First-principles data

With DFT (r2SCAN), we obtain for NbVCO in R3m a density of states within about 0.4 eV of the Fermi level of 0.448 states/eV per atom. Calculations on O replacing N (O_{N}) (site 3 of 4) in Hf₅Zr₂N₇ in Immm (doped with 14.3% oxygen) with DFT (PBEsol) yield a density of states within about 0.4 eV of the Fermi level of 0.303 states/eV per atom. With DFT (PBEsol), we obtain for TaNb₃N₄ in Cm a density of states within about 0.4 eV of the Fermi level of 0.144 states/eV per atom. With PBEsol+D3(BJ), we obtain for Ge3Si2C in Cm a density of states within about 0.4 eV of the Fermi level of 0.102 states/eV per atom. Calculations on BaMoO₃ in Cmmm (biaxially strained by +2% in the ordered crystal's own (110) plane) with rev-vdW-DF2 yield a density of states within about 0.4 eV of the Fermi level of 0.415 states/eV per atom. With DFT (PBE), we obtain for Fe substituting for V in AlB2-type VB2 in P6/mmm (1 in 8) a density of states within about 0.4 eV of the Fermi level of 0.435 states/eV per atom, a spin polarisation near the Fermi level of 4.22 %, a net spin moment of the cell of 2.625 μB and a largest spin moment on one atom of 1.848 μB. Calculations on Pd₂Cu₃ in P4/mmm with DFT (PBE) (remark: doubtful) yield a density of states within about 0.4 eV of the Fermi level of 0.450 states/eV per atom. With rev-vdW-DF2, we obtain for P replacing S (P_{S}) (next to 3 Ta) in MoTaS₂Se₂ in P3m1 (1 out of 8) a density of states within about 0.4 eV of the Fermi level of 0.368 states/eV per atom. With rev-vdW-DF2, we obtain for Cl substituting for S (site 1 of 2) in Pt3S2Se4 in P3m1 (1 in 8) a density of states within about 0.4 eV of the Fermi level of 0.282 states/eV per atom. With DFT-LDA, we obtain for a neutral Te-on-Se antisite defect (Te_{Se}) (site 2 of 3) in Nb₂Se₃Te in P3m1 ((0001)-oriented, in-plane biaxial strain of +1%, supercell size 24 atoms) a density of states within about 0.4 eV of the Fermi level of 0.682 states/eV per atom. Calculations on a neutral Ni vacancy defect (Vac_{Ni}) in CoNiSi₄ in R3̄m (supercell of 24 atoms) with PW91 yield a density of states within about 0.4 eV of the Fermi level of 0.261 states/eV per atom. Calculations on Si₄Ge₃Sn in P3m1 with DFT (r2SCAN) yield a density of states within about 0.4 eV of the Fermi level of 0.080 states/eV per atom. Calculations on a neutral H interstitial (Hᵢ) in TaWN₂ in Pmm2 (supercell of 32 atoms) with r2SCAN+rVV10 yield a density of states within about 0.4 eV of the Fermi level of 0.378 states/eV per atom. Calculations on As replacing Ge (As_{Ge}) (10-fold site) in Ta₅Ge₃ in I4/mcm (doped with 8.33% arsenic) with DFT (PBE) yield a density of states within about 0.4 eV of the Fermi level of 0.412 states/eV per atom. Calculations on alpha-Ti with DFT (r2SCAN) yield a density of states within about 0.4 eV of the Fermi level of 1.067 states/eV per atom. Calculations on Cr replacing W (Cr_{W}) in WVS₄ in P6̄m2 (1 out of 4) with PBE+D3(BJ) yield a density of states within about 0.4 eV of the Fermi level of 0.305 states/eV per atom, a spin polarisation near the Fermi level of -17.82 %, a net spin moment of the cell of 2.952 μB and a largest spin moment on one atom of 0.689 μB.